Calculations on an O atom (bonded to 2 In and 1 Ga at 1.91 to 2.07 Å) in glassy InGaZnO4 (sample 7, generated by quenching, no defect introduced) with HSE06 on r²SCAN geometries (remark: such values missed their lab check; a learned potential made the glass) yield an electric quadrupole coupling constant C_Q of the O-17 nucleus of 4.18 MHz.
With LAK + defect scattering theory, we obtain for the V_Os defect in OsSi [Pm-3m, cubic] (remark: not checked against measurements; may not be converged with the cell's size; spin-orbit coupling would change it) a specific residual resistivity (dilute limit) of 4.73 μΩ cm per at.%.
With B2GP-PLYP-D3(BJ)//ωB97X-D3(BJ), we obtain for the gas-phase dissociative ionization e⁻ + CHCl=CHCl → CHClCH⁺ (rearranged) + Cl + 2 e⁻ (parent molecule: (Z)-1,2-dichloroethylene) (remark: this method's mean absolute error is over its lab check's limit) a thermodynamic threshold energy at 0 K of 11.90 eV.
With ωB97M-V//ωB97X-D3(BJ), we obtain for the gas-phase dissociation SiHClBrI⁺ → SiHClBr⁺ + I (remark: not checked against measurements) a dissociation energy (T = 0 K) of 0.98 eV.
Calculations on the gas-phase reaction SnH3(SMe) → SnH2 + MeSH with transition-state theory on ωB97M(2)//PBE0-D3(BJ) (remark: not checked against measurements) yield a decadic logarithm of k∞ in s⁻¹ at a temperature of 200 °C of -7.2, a decadic logarithm of k∞ in s⁻¹ at a temperature of 300 °C of -3.6 and a decadic logarithm of k∞ in s⁻¹ at a temperature of 400 °C of -1.0.
Calculations on the reaction Si-H* + HfCl4 → Si-Cl* + HfHCl3 on (101)-oriented α-cristobalite SiO2 with surface Si–H species at an areal density of 4.9 nm⁻² (cell footprint 1.63 nm², gas pressure set to 10 Pa) with transition-state theory on rev-vdW-DF2//r²SCAN+rVV10 (remark: this method missed its lab check on sticking probabilities) yield an activation energy for reaction out of the adsorbed state from the Arrhenius equation at 250 °C of 1.10 eV, a log10 of the rate constant from the adsorbed state in s⁻¹ at 250 °C of 1.1, a log10 k_r (reverse reaction, k_r in s⁻¹) at 250 °C of 11.0 and a log10 of the reaction probability per surface collision at 250 °C of -13.0.
With ωB97M-V//ωB97X-D3(BJ), we obtain for the gas-phase dissociation GaMe2(NH2)⁺ → GaMe2⁺ + NH2 (remark: not checked against measurements) a dissociation energy (T = 0 K) of 1.28 eV.
With RPBE, we obtain for Ti cluster with 5 atoms on Cu(111) (adsorption only, no surface reaction) (remark: the same calculation in r2SCAN+rVV10 missed its lab check) an energy of the heaped or upright form less the flat-lying form of 0.09 eV.
With r²SCAN, we obtain for the Mo_i defect in diamond cubic Si [Fd-3m, cubic] (ground-state structure at each charge state q) an isotropic elastic dipole in charge state 0 (positive for lattice expansion) of 1.7 eV.
With rev-vdW-DF2, we obtain for Co(acac) adsorbed on Al/Co-terminated CoAl(110) (acac: acetylacetonate) (remark: this method missed its lab check; the program warned about an electronic state) a formation energy taking Co(s), CH4(g), H2O(g) and H2(g) as the reference states of 4.42 eV.
With ωB97X-D3(BJ), we obtain for gaseous IrHF⁺ (triplet, cation of: fluorohydridoiridium) a distance between Ir and H of 1.535 angstrom, a distance between Ir and F of 1.795 angstrom and an angle between the Ir–F and Ir–H bonds of 99 deg.
With HISS, we obtain for the Au_i defect in wurtzite GaN (total magnetization (μB): 0 for q = +1, 1 for q = 0, metastable minimum for q = +1) (remark: from an extrapolated curve; such barriers missed their lab check, and real ones can be far lower) a Marcus electron-capture barrier, q = +1 of 0.05 eV and a Marcus barrier height for hole trapping at the defect with charge 0 of 1.12 eV.